Calculations on the reaction Mo(PF3)6(g) + 12 (CH3)3CNH2(g) → Mo(s) + 12 CH3C(CH2)CH3(g) + 6 N2(g) + 6 PH3(g) + 18 HF(g) with r2SCAN+rVV10//rev-vdW-DF2 (remark: this method missed its lab check, putting depositions too far uphill) yield a reaction free energy at 400 °C with each gas at 1 bar of -0.20 eV.

With r²SCAN, we obtain for a Zn atom (with a share of the trapped electrons; neighbours O at 1.93, 2.00 and 2.05 Å; nearest metal Zn at 2.53 Å; 3.89 Å from the defect) at interstitial H (charge -1; as a hydroxyl; nearest metals Ga at 2.5 Å, In at 2.7 Å, In at 3.0 Å, Ga at 3.1 Å and Zn at 3.1 Å) in a-In–Ga–Zn–O with cation ratio In:Ga:Zn = 1:2:1 (remark: not checked against measurements; a learned potential made the glass; it may ionize in a larger cell; metals trap two of the electrons, and in HSE06 such forms are almost never as stable as charge +1; without the cell's charged background, about 0.2 eV higher per unit of positive charge; with the core hole its sign may differ) an initial-state ΔBE(Zn 1s) vs. the Zn mean in the defect-free film of 0.16 eV and an initial-state ΔBE(Zn 1s) vs. the same atom without the defect of 0.52 eV.

With r2SCAN+rVV10, we obtain for wurtzite AlN doped with Zr (6.25% of cation sites), charge-compensated by cation vacancies (2.08% of cation sites) (uniform switching path through layered-hexagonal, (0001) film, ε_biax = +2%, one quasirandom Al44Zr3N48 cell) a mean anion shift relative to the cation sublattice of 1.034 angstrom and a path-averaged effective charge of an anion of -3.04 e.

Calculations on a Y atom (bonded to 15 C, and to O of the surface) of intact adsorbed Y(EtCp)3 on α-cristobalite SiO2(101) with 4.9 Q³ silanols/nm² (θ = 0.61 nm⁻²) with r2SCAN+rVV10 yield a length of the shortest yttrium–carbon bond of 2.66 angstrom, a largest bond length d(Y–C) of 2.88 angstrom, a distance from adsorbate Y to the bonded surface O atom of 2.49 angstrom and a perpendicular height above the outermost heavy atom of the adsorbate-free substrate of 2.4 angstrom.

With HSE06, we obtain for Al on Ga's site next to Ca on Ga's site in beta-Ga2O3 in C2/m (charge +1, spin 1, on the Ga site with 6 O at a mean 2.00 Å and the Ga site with 6 O at a mean 2.00 Å, about C1 symmetry, nucleus: Ga with 4 O at 1.80 to 1.92 Å, 3.86 Å from the atom with the most spin) (remark: the isotropic part lacks core polarization) a ⁶⁹Ga isotropic hyperfine coupling of -36.6 MHz and an anisotropic part (A∥ − a_iso)/2 of the ⁶⁹Ga hyperfine interaction of 0.94 MHz.

Calculations on hexagonal WC in P-6m2 (WC structure, uniaxial tensile stress along [0001] superimposed on a constant 8 GPa hydrostatic pressure, stress and strain measured from the pressurized state) with r²SCAN (remark: past the first instability in r2SCAN) yield a transverse strain along [2-1-10] at 30% tensile strain of -4.7 %, a transverse strain along [2-1-10] at 32.5% tensile strain of -5.1 % and a transverse strain along [2-1-10] at 35% tensile strain of -5.6 %.

With r²SCAN, we obtain for a Zn atom (bonded to 4 O at 1.90 to 2.12 Å) in a-In–Ga–Zn–O with cation ratio In:Ga:Zn = 5:1:6 (defect-free, melt-quenched sample 6) (remark: such values missed their lab check; a learned potential made the glass) a ⁶⁷Zn quadrupolar coupling constant C_Q of 28.1 MHz and an EFG asymmetry parameter η of 0.56.

Calculations on an In atom (bonded to 6 O; to 5 O without the defect; 3.90 Å from the defect) at an O vacancy holding one H (charge +1; as H on metal; the missing O was bonded to 4 In; nearest metals In at 2.0 Å, In at 2.4 Å, In at 2.4 Å, In at 2.9 Å and In at 3.4 Å) in amorphous oxide of In and Zn in the atomic ratio 5:1 with r²SCAN (remark: not checked against measurements; a learned potential made the glass; without the cell's charged background, about 0.2 eV higher per unit of positive charge; with the core hole its sign may differ) yield an initial-state ΔBE(In 1s) vs. the In mean in the defect-free film of -0.06 eV and an initial-state ΔBE(In 1s) vs. the same atom without the defect of -0.08 eV.

Calculations on Ir thermal ALD on Ir(100) with Ir(CH2CHCH2)3 as the precursor and O2 as the co-reactant (doses: 10 Pa for 2 s then 100 Pa for 10 s, with 5 s purges) with a mean-field microkinetic model on rev-vdW-DF2 (worse than guessing on published processes) (remark: this model missed its lab check; the model has no sink for the precursor's carbon, so any that stays limits growth; rests on which adsorbates are assumed to crowd each other; the precursor may go on decomposing, so the real window may end far lower; the film may be impure) yield a minimum temperature of the ALD window, scanned from 50 to 400 °C of 125 °C.

Calculations on an O atom (bonded to 1 Ga and 2 Zn; 3.37 Å from the defect) at an O vacancy with one H 3.9 Å away (charge -1; as H on metal; the missing O was bonded to 3 Ga; the metals nearest to the vacant site are Ga at 1.3 Å, Ga at 1.5 Å, Zn at 1.8 Å, Zn at 3.2 Å and Zn at 3.3 Å) in amorphous oxide of Ga and Zn in the atomic ratio 1:1 with r²SCAN (remark: not checked against measurements; a learned potential made the glass; metals trap two of the electrons; without the cell's charged background, about 0.2 eV higher per unit of positive charge; with the core hole its sign may differ) yield an initial-state ΔBE(O 1s) vs. the O mean in the defect-free film of -0.46 eV and an initial-state ΔBE(O 1s) vs. the same atom without the defect of 0.04 eV.

Calculations on CH2CHCHC* on NiSi(010) (Ni/Si termination, cell with b < a < c) with r2SCAN+rVV10//rev-vdW-DF2 (remark: the same calculation in rev-vdW-DF2 missed its lab check) yield a formation energy with CH4(g) and H2(g) as reference states of 3.72 eV.

Calculations on an O–Ti defect pair (ON–TiAl) in AlN (charge 0, spin 1, about Cs symmetry, nucleus: Al with 4 N at 1.84 to 1.91 Å, 3.15 Å from the atom with the most spin, mean of 2 alike) with r2SCAN on HSE06 geometries yield a Voronoi atomic spin population ρ of 0.006 electrons.

Calculations on the band of the Ga-O stretch of OH bonded to Ga and In (one mode per cell) at the reacting site after the step O-SiH2(NHtBu)* + H2O → O-SiH2(OH)* + tBuNH2 (earlier: SiH2(NHtBu)2 binds at O-H and loses NHtBu as tBuNH2) on amorphous InGaZnO4 with 6.9 OH per nm² (1.2 nm² cell) with rev-vdW-DF2 (remark: such values missed their lab check in r2SCAN+rVV10; one small patch, and a learned potential made the glass; the product may have lower forms) yield a harmonic vibrational frequency of 527 cm-1.

Calculations on Ru substituting for Sc at the (111) coherent twin boundary in cubic Al3Sc in Pm-3m (mirror-type twin boundary) with PBEsol on rescaled r2SCAN geometries (VASP) (remark: not checked against measurements; the reference site may not be converged; a lower structure may be missing) yield a segregation energy at the site closest to the fault plane (negative = bound) of -0.049 eV and a ΔE_seg (most favorable site near the fault, negative = segregation favored) of -0.262 eV.

Calculations on a threefold-coordinated Si atom bonded to one Ge, one O and one Si near the interface of SiO2 with Si0.5Ge0.5(001) pseudomorphically strained to Si (0.7 Å into the Si0.5Ge0.5 from interface 2, total charge 0, reaction: Si-H + H′2 → Si-H′ + HH′) with HSE06 + transition-state theory with a kT/h prefactor (remark: one path at one site in one model; the products have a lower arrangement; this method missed its lab check) yield a log10 of the ZPE-corrected reverse rate constant in s⁻¹ at 125 °C of -5.0 and a log10 of the ZPE-corrected reverse rate constant in s⁻¹ at 400 °C of 2.5.

Calculations on O-site Se (SeO) in rhombohedral BaTiO3 with r2SCAN with HSE06 band edges yield an E_ZPL (electron capture, initial charge +2) of 2.23 eV.